formula  symmetry  case  theory  remark  result
ordered Ga0.6Al0.4P0.4Sb0.6  R3m, rhombohedral  -  r2SCAN  -  electronic density of states near the Fermi level (within about 0.2 eV) 0.025 states/eV per atom
NiAs-type scandium monotelluride  -  -  r2SCAN  -  electronic density of states near the Fermi level (within about 0.2 eV) 0.774 states/eV per atom
ZrNiCu2O4  P2/m, monoclinic  -  PET-OMat-S (machine-learned potential)  -  isotropic shear modulus μ (Hill approximation) 44.68 GPa; Hill Young's modulus E_H 120.1 GPa; Poisson's ratio (Voigt–Reuss–Hill average) 0.344; longitudinal acoustic velocity (polycrystalline average) 5.818 km/s; polycrystalline shear wave velocity 2.835 km/s; Debye temperature from elastic constants 406.1 K
scheelite-type lutetium arsenate  -  -  HSE06+BSE  -  refractive index at 589 nm including excitonic effects 2.003
Al2Pd  Fm-3m, cubic  -  HSE03  -  calculated electronic band gap 0.00 eV
SiGe4C  P3m1, trigonal  at 4.5 GPa  GFN1-xTB (tight binding)  -  mean atomic volume 19.4 Å^3/atom
Mg6SSe2Te3  Pm  -  LDA  -  calculated E_g (direct) 2.016 eV
SrAgZn2Al  Imm2  -  PBEsol  without LO-TO splitting  ω_max(Γ) 236 cm⁻¹
MgPd3Ag2  P-3m1  -  PBEsol  -  electronic density of states near the Fermi level (within about 0.2 eV) 0.210 states/eV per atom; isotropic shear modulus μ (Hill approximation) 39.78 GPa; Hill Young's modulus E_H 109.0 GPa; c11 231.7 GPa; c12 110.4 GPa; c13 75.25 GPa
CuLuOS  P4/nmm, tetragonal  at 5 GPa  DD-RSH-CAM  -  calculated E_g (direct) 3.422 eV
boron monosulfide (BS)  Fmm2, orthorhombic  -  rev-vdW-DF2  -  calculated E_g (direct) 3.155 eV
Sn3Pb3Se2Te4  C2/m, monoclinic  -1.5% biaxial strain in the (010) plane  r2SCAN0  -  calculated electronic band gap 1.02 eV
MoN2F4  P-1, triclinic  at 4 GPa  optB88-vdW  -  magnetic moment per atom 0.29 μB per atom
GaMgZn2Sr  I4mm, tetragonal  -  PBEsol  -  minimum optical phonon frequency ω_min at the Γ point (imaginary modes negative) 16.11 cm⁻¹
ThK2I5Br  Cm, monoclinic  -  PET-OMat-S+D3(BJ) (machine-learned potential)  -  mean atomic volume 46.1 Å^3/atom
bismuth oxytelluride (Bi2O2Te)  I4/mmm, tetragonal  +3% uniaxial strain along [001], other dimensions held  HSE06  -  elastic strain energy 5.952 meV per atom; tension-positive uniaxial stress 3.049 GPa
ordered Ga0.5Al0.5N  Pmm2, orthorhombic  -  r2SCAN-L  -  calculated electronic band gap 2.73 eV
Zr3O  R-3c, rhombohedral  -  MS0  -  electronic density of states near the Fermi level (within about 0.4 eV) 0.530 states/eV per atom
CaAgGeSi2  I4mm  -  HSE06  doubtful: it includes the strain energy of another functional's geometry  formation enthalpy -0.08 eV/atom
Cu3SrBaO5  Amm2, orthorhombic  -1% biaxial strain in the (001) plane  MACE-MPA-0 (machine-learned potential)  -  elastic strain energy 1.363 meV per atom; mean biaxial stress (tension positive) -1.518 GPa
RhTa  P2_1/m, monoclinic  -  optB86b-vdW  -  mean atomic volume 15.8 Å^3/atom
Cu3Y3SiGe2  P-62m, hexagonal  -  r2SCAN+D3(BJ)  -  formation enthalpy -0.71 eV/atom
ordered MnAl0.5In0.5  P4/mmm, tetragonal  -  RPA@PBEsol  doubtful: it includes the strain energy of another functional's geometry  ΔH_mix relative to MnAl (P4/mmm) and MnIn (P4/mmm) 80.87 meV per atom
nickel germanide (NiGe)  Pm-3m, cubic  -  PET-OMat-S (machine-learned potential)  -  highest Gamma-point phonon wavenumber of the calculated cell 191.1 cm⁻¹
TiRu7  Fm-3m  -  r2SCAN  -  mean atomic volume 13.7 Å^3/atom
ordered Mg0.8Zn0.2O  I4/m, tetragonal  -  WC  -  mean atomic volume 9.6 Å^3/atom
B3Al2P2Sb3  R3m, rhombohedral  -  PBEsol  -  mean atomic volume 18.9 Å^3/atom
GeC2O4  C2/c, monoclinic  -  r2SCAN+rVV10  -  minimum optical phonon frequency ω_min at the Γ point (imaginary modes negative) 76.25 cm⁻¹
Ga2AlBP4  R3m  on the lattice of Ga2AlBAs4  HISS  -  calculated electronic band gap 1.70 eV
AlV2  Cmcm, orthorhombic  -  PBEsol  -  formation enthalpy -0.14 eV/atom
Hg2SSe  I-42d  -  r2SCAN  doubtful: two programs disagree under PBEsol  average distance from each atom to its closest neighbor 2.597 Å; c 12.10 Å
BiYCd2O6  R3, rhombohedral  -  HISS  -  calculated electronic band gap 3.73 eV